DFT results

harmonic transition-state theory on optB88-vdW//rev-vdW-DF2 predicts that the dissociation of adsorbed BH into adsorbed B and H on W(110) (remark: the same calculation in rev-vdW-DF2 missed its lab check on barriers) has a lg(k_fwd/s⁻¹) at 200 °C of 6.7, a lg(k_fwd/s⁻¹) at 300 °C of 7.7, a lg(k_fwd/s⁻¹) at 400 °C of 8.4 and a log10 of the backward rate constant in site⁻¹ s⁻¹ at 300 °C and unit coverages of 8.5.
harmonic transition-state theory on r²SCAN+rVV10//rev-vdW-DF2 gives the reaction SiBr3I* → SiBr2I* + Br* on Si-terminated hexagonal MoSi2(10-11) (remark: the same calculation in rev-vdW-DF2 missed its lab check on barriers; the surface itself rearranges) a lg(k_fwd/s⁻¹) at 200 °C of 6.5, a lg(k_fwd/s⁻¹) at 300 °C of 7.6, a lg(k_fwd/s⁻¹) at 400 °C of 8.4, a log10 of the backward rate constant in site⁻¹ s⁻¹ at 300 °C and unit coverages of -5.3 and a reactive sticking coefficient at 300 °C (log10) of -4.7.
harmonic transition-state theory on rev-vdW-DF2 gives SiHOC(CF3)(CHC(CF3)(O))* → hfac* + SiH* on Rh(111) (hfac: hexafluoroacetylacetonate) (remark: this method missed its lab check on barriers) a lg(k_fwd/s⁻¹) at 200 °C of 6.6, a lg(k_fwd/s⁻¹) at 300 °C of 7.7, a lg(k_fwd/s⁻¹) at 400 °C of 8.5 and a log10 of the backward rate constant in site⁻¹ s⁻¹ at 300 °C and unit coverages of 9.6.
harmonic transition-state theory on r²SCAN+rVV10//rev-vdW-DF2 predicts that the reaction SiI* → I* + Si* on Si-terminated IrSi(011) (axes b < a < c) (remark: the same calculation in rev-vdW-DF2 missed its lab check on barriers; an adsorbate has partly split) has a lg(k_fwd/s⁻¹) at 200 °C of 11.9, a lg(k_fwd/s⁻¹) at 300 °C of 12.0 and a lg(k_fwd/s⁻¹) at 400 °C of 12.1.
harmonic transition-state theory on r²SCAN+rVV10//rev-vdW-DF2 gives the dissociation of adsorbed Co(CH2CHCH2)(CO) into adsorbed Co(CH2CHCH2) and CO on the Si-terminated CoSi2(111) surface (remark: the same calculation in rev-vdW-DF2 missed its lab check on barriers) a lg(k_fwd/s⁻¹) at 200 °C of 9.0, a lg(k_fwd/s⁻¹) at 300 °C of 9.7, a lg(k_fwd/s⁻¹) at 400 °C of 10.2 and a log10 of the backward rate constant in site⁻¹ s⁻¹ at 300 °C and unit coverages of 4.8.
harmonic transition-state theory on RPBE//rev-vdW-DF2 predicts that SiH2Cl(ads) → SiH2(ads) + Cl(ads) on Si-terminated TaSi2(10-12) has a lg(k_fwd/s⁻¹) at 200 °C of 9.1, a lg(k_fwd/s⁻¹) at 300 °C of 9.7, a lg(k_fwd/s⁻¹) at 400 °C of 10.2 and a log10 of the backward rate constant in site⁻¹ s⁻¹ at 300 °C and unit coverages of 6.9.
harmonic transition-state theory on rev-vdW-DF2 gives the reaction AlH(CH3)2F* → AlH(CH3)F* + CH3* on Al/Ir-terminated IrAl(110) (remark: this method missed its lab check on barriers; a bond is so stretched that an adsorbate may be little more than its pieces) a lg(k_fwd/s⁻¹) at 200 °C of 11.5, a lg(k_fwd/s⁻¹) at 300 °C of 11.8, a lg(k_fwd/s⁻¹) at 400 °C of 12.0 and a log10 of the backward rate constant in site⁻¹ s⁻¹ at 300 °C and unit coverages of 7.4.
harmonic transition-state theory on r²SCAN+rVV10//rev-vdW-DF2 gives the reaction CF3C(O)CC(O)CF2O* → CF2C(O)CC(CF3)O* + O* on Cu(111) (remark: the same calculation in rev-vdW-DF2 missed its lab check on barriers) a lg(k_fwd/s⁻¹) at 200 °C of -3.5, a lg(k_fwd/s⁻¹) at 300 °C of -0.6, a lg(k_fwd/s⁻¹) at 400 °C of 1.5 and a log10 of the backward rate constant in site⁻¹ s⁻¹ at 300 °C and unit coverages of 8.9.
harmonic transition-state theory on rev-vdW-DF2 gives the reaction ScCp2* + AlH(CH3)2Cl* → ScHCp2* + Al(CH3)2Cl* on Al/Sc-terminated Al3Sc(111) (remark: this method missed its lab check on barriers; the saddle is only one stage's, and another may be higher; DFT didn't follow the whole path) a log10 of the forward rate coefficient in s⁻¹ per surface site at 200 °C, for unit coverages of the reactants of 2.6, a log10 of the forward rate coefficient in s⁻¹ per surface site at 300 °C, for unit coverages of the reactants of 4.2, a log10 of the forward rate coefficient in s⁻¹ per surface site at 400 °C, for unit coverages of the reactants of 5.3 and a log10 of the backward rate constant in site⁻¹ s⁻¹ at 300 °C and unit coverages of 2.6.
harmonic transition-state theory on r²SCAN+rVV10//rev-vdW-DF2 gives CH3C(CH)(O)C(CH)CH2(a) → CH3C(O)C(CH)CH2(a) + CH(a) on the ruthenium (10-11) surface (remark: the same calculation in rev-vdW-DF2 missed its lab check on barriers) a lg(k_fwd/s⁻¹) at 200 °C of 8.3, a lg(k_fwd/s⁻¹) at 300 °C of 9.2, a lg(k_fwd/s⁻¹) at 400 °C of 9.9 and a log10 of the backward rate constant in site⁻¹ s⁻¹ at 300 °C and unit coverages of -6.1.
harmonic transition-state theory on rev-vdW-DF2 gives the reaction Ti(C6H6)2* → Ti(cyclo[CCHCHCHCHCH])(C6H6)* + H* on Si-terminated TiSi(210) (axes b < c < a) (remark: this method missed its lab check on barriers) a lg(k_fwd/s⁻¹) at 200 °C of 10.1, a lg(k_fwd/s⁻¹) at 300 °C of 10.3, a lg(k_fwd/s⁻¹) at 400 °C of 10.4, a log10 of the backward rate constant in site⁻¹ s⁻¹ at 300 °C and unit coverages of 5.4 and a reactive sticking coefficient at 300 °C (log10) of 0.0.
harmonic transition-state theory on RPBE//rev-vdW-DF2 gives the reaction Ru(CH3NC(CH3)NCH2)(Me-amd)* → Ru(Me-amd)* + CH3NC(CH3)NCH2* on Al-terminated RuAl(100) (Me-amd: N,N'-dimethylacetamidinate) (remark: the barrier may be far too high, as the path may not begin at the reactant's lowest pose) a lg(k_fwd/s⁻¹) at 200 °C of 4.1, a lg(k_fwd/s⁻¹) at 300 °C of 5.8, a lg(k_fwd/s⁻¹) at 400 °C of 7.0 and a log10 of the backward rate constant in site⁻¹ s⁻¹ at 300 °C and unit coverages of 4.6.